hexagonal Ba2SrAg6 in P6/mmm, no. 191 / r²SCAN / bare intraband plasma frequency ħω_p: 4.09 eV / minimum unscreened plasma energy over polarizations: 3.31 eV / first (lowest) plasmon energy: 4.20 eV / spectral width of the transmission window above the plasmon: 0.00 eV / −ε_1/ε_2 at 633 nm: 0.63 / solar absorptance of an opaque sample: 40 %
tetragonal CaTiIr in P4/nmm, no. 129 / r²SCAN / bare intraband plasma frequency ħω_p: 3.01 eV / minimum unscreened plasma energy over polarizations: 1.96 eV / first (lowest) plasmon energy: 11.79 eV / −ε_1/ε_2 at 633 nm: 0.07 / solar absorptance of an opaque sample: 52 % / luminous transmittance of a 10 nm thick film: 43 %
tetragonal HfZr9In2 in P4/mmm, no. 123 / r²SCAN / bare intraband plasma frequency ħω_p: 2.79 eV / minimum unscreened plasma energy over polarizations: 2.43 eV / first (lowest) plasmon energy: 15.97 eV / −ε_1/ε_2 at 633 nm: 0.25 / solar absorptance of an opaque sample: 37 % / luminous transmittance of a 10 nm thick film: 23 %
tetragonal Pd9Ag2Sn in P4/mmm, no. 123 / r²SCAN / bare intraband plasma frequency ħω_p: 4.06 eV / minimum unscreened plasma energy over polarizations: 3.84 eV / −ε_1/ε_2 at 633 nm: 0.66 / solar absorptance of an opaque sample: 31 % / luminous transmittance of a 10 nm thick film: 27 % / hyperbolic spectral bandwidth Δ(ħω): 0.00 eV
monoclinic Nb2V3P2 in C2/m, no. 12 / r²SCAN / bare intraband plasma frequency ħω_p: 3.25 eV / minimum unscreened plasma energy over polarizations: 3.05 eV / first (lowest) plasmon energy: 21.47 eV / −ε_1/ε_2 at 633 nm: 0.01 / solar absorptance of an opaque sample: 41 % / luminous transmittance of a 10 nm thick film: 20 %
rhombohedral Ti3ON in R3c, no. 161 / r²SCAN / bare intraband plasma frequency ħω_p: 3.08 eV / minimum unscreened plasma energy over polarizations: 2.99 eV / first (lowest) plasmon energy: 13.72 eV / solar absorptance of an opaque sample: 45 % / luminous transmittance of a 10 nm thick film: 25 % / hyperbolic spectral bandwidth Δ(ħω): 0.00 eV
Hf2CoGe2 in C2/m / r²SCAN / bare intraband plasma frequency ħω_p: 3.04 eV / minimum unscreened plasma energy over polarizations: 2.37 eV / first (lowest) plasmon energy: 18.86 eV / solar absorptance of an opaque sample: 48 % / luminous transmittance of a 10 nm thick film: 25 % / hyperbolic spectral bandwidth Δ(ħω): 0.00 eV
hexagonal Sc3Ga4Ge2 in P-62m, no. 189 / r²SCAN / bare intraband plasma frequency ħω_p: 2.89 eV / minimum unscreened plasma energy over polarizations: 2.49 eV / first (lowest) plasmon energy: 15.18 eV / −ε_1/ε_2 at 633 nm: 0.02 / solar absorptance of an opaque sample: 40 % / luminous transmittance of a 10 nm thick film: 18 %
orthorhombic Y2CuAl in Amm2, no. 38 / r²SCAN / bare intraband plasma frequency ħω_p: 3.24 eV / minimum unscreened plasma energy over polarizations: 2.45 eV / first (lowest) plasmon energy: 13.06 eV / −ε_1/ε_2 at 633 nm: 0.55 / solar absorptance of an opaque sample: 42 % / luminous transmittance of a 10 nm thick film: 41 %
hexagonal NdNiP in P6_3/mmc, no. 194 / r²SCAN / bare intraband plasma frequency ħω_p: 3.14 eV / minimum unscreened plasma energy over polarizations: 2.06 eV / first (lowest) plasmon energy: 16.08 eV / solar absorptance of an opaque sample: 54 % / luminous transmittance of a 10 nm thick film: 44 % / hyperbolic spectral bandwidth Δ(ħω): 0.00 eV
HfTi4Mn in C2/m / r²SCAN / bare intraband plasma frequency ħω_p: 2.75 eV / minimum unscreened plasma energy over polarizations: 2.42 eV / first (lowest) plasmon energy: 14.72 eV / solar absorptance of an opaque sample: 41 % / luminous transmittance of a 10 nm thick film: 16 % / hyperbolic spectral bandwidth Δ(ħω): 0.00 eV
cubic LaFeGa3 in Pm-3m, no. 221 / r²SCAN / bare intraband plasma frequency ħω_p: 1.87 eV / first (lowest) plasmon energy: 13.40 eV / solar absorptance of an opaque sample: 47 % / luminous transmittance of a 10 nm thick film: 26 % / average interband ε₂ between 800 and 2500 nm: 32
tetragonal Pt5ZnP in P4/mmm, no. 123 / r²SCAN / bare intraband plasma frequency ħω_p: 4.37 eV / first (lowest) plasmon energy: 17.98 eV / solar absorptance of an opaque sample: 38 % / luminous transmittance of a 10 nm thick film: 13 % / hyperbolic spectral bandwidth Δ(ħω): 0.00 eV / average interband ε₂ between 800 and 2500 nm: 34
monoclinic NiCuGa in Cm, no. 8 / r²SCAN / bare intraband plasma frequency ħω_p: 6.60 eV / minimum unscreened plasma energy over polarizations: 5.93 eV / first (lowest) plasmon energy: 15.13 eV / −ε_1/ε_2 at 633 nm: 0.45 / solar absorptance of an opaque sample: 35 % / luminous transmittance of a 10 nm thick film: 39 %
tetragonal Ca5PtGe2 in I4/mcm, no. 140 / r²SCAN / bare intraband plasma frequency ħω_p: 1.69 eV / first (lowest) plasmon energy: 11.95 eV / solar absorptance of an opaque sample: 54 % / luminous transmittance of a 10 nm thick film: 34 % / hyperbolic spectral bandwidth Δ(ħω): 0.00 eV / average interband ε₂ between 800 and 2500 nm: 22
monoclinic ZrSbS4 in C2/m, no. 12 / r2SCAN+rVV10 / bare intraband plasma frequency ħω_p: 2.90 eV / minimum unscreened plasma energy over polarizations: 1.06 eV / first (lowest) plasmon energy: 1.13 eV / onset of interband transitions: 1.23 eV / spectral width of the transmission window above the plasmon: 0.10 eV / solar absorptance of an opaque sample: 69 %
rhombohedral Mo3N2 in R-3m, no. 166 / r²SCAN / bare intraband plasma frequency ħω_p: 5.76 eV / minimum unscreened plasma energy over polarizations: 4.58 eV / first (lowest) plasmon energy: 12.95 eV / solar absorptance of an opaque sample: 41 % / luminous transmittance of a 10 nm thick film: 23 % / hyperbolic spectral bandwidth Δ(ħω): 0.00 eV
Cu2Ag3Zn7 in P2/m / r²SCAN / bare intraband plasma frequency ħω_p: 6.96 eV / minimum unscreened plasma energy over polarizations: 6.25 eV / first (lowest) plasmon energy: 11.19 eV / −ε_1/ε_2 at 633 nm: 0.92 / solar absorptance of an opaque sample: 24 % / luminous transmittance of a 10 nm thick film: 20 %
tetragonal MnRh5S in P4/mmm, no. 123 / r²SCAN / bare intraband plasma frequency ħω_p: 4.62 eV / first (lowest) plasmon energy: 21.74 eV / −ε_1/ε_2 at 633 nm: 0.21 / solar absorptance of an opaque sample: 33 % / luminous transmittance of a 10 nm thick film: 18 % / hyperbolic spectral bandwidth Δ(ħω): 0.00 eV
monoclinic Ca4RuGa in C2/c, no. 15 / r²SCAN / bare intraband plasma frequency ħω_p: 2.51 eV / minimum unscreened plasma energy over polarizations: 1.43 eV / first (lowest) plasmon energy: 9.92 eV / −ε_1/ε_2 at 633 nm: 0.24 / solar absorptance of an opaque sample: 43 % / luminous transmittance of a 10 nm thick film: 34 %
tetragonal ScNbPt6 in P4/mmm, no. 123 / r²SCAN / bare intraband plasma frequency ħω_p: 2.07 eV / minimum unscreened plasma energy over polarizations: 1.91 eV / first (lowest) plasmon energy: 12.39 eV / solar absorptance of an opaque sample: 41 % / luminous transmittance of a 10 nm thick film: 9 % / hyperbolic spectral bandwidth Δ(ħω): 0.00 eV
orthorhombic Hf4Ru3Cu in Pmmm, no. 47 / r²SCAN / bare intraband plasma frequency ħω_p: 4.15 eV / minimum unscreened plasma energy over polarizations: 3.68 eV / first (lowest) plasmon energy: 12.80 eV / solar absorptance of an opaque sample: 46 % / luminous transmittance of a 10 nm thick film: 24 % / hyperbolic spectral bandwidth Δ(ħω): 0.00 eV
Sr5In4Sn in P4/mmm / r²SCAN / bare intraband plasma frequency ħω_p: 4.89 eV / minimum unscreened plasma energy over polarizations: 3.83 eV / first (lowest) plasmon energy: 10.32 eV / −ε_1/ε_2 at 633 nm: 1.0 / solar absorptance of an opaque sample: 33 % / luminous transmittance of a 10 nm thick film: 42 %
tetragonal YZr2Ag in P4mm, no. 99 / r²SCAN / bare intraband plasma frequency ħω_p: 3.19 eV / minimum unscreened plasma energy over polarizations: 2.68 eV / first (lowest) plasmon energy: 12.75 eV / −ε_1/ε_2 at 633 nm: 0.47 / solar absorptance of an opaque sample: 38 % / luminous transmittance of a 10 nm thick film: 26 %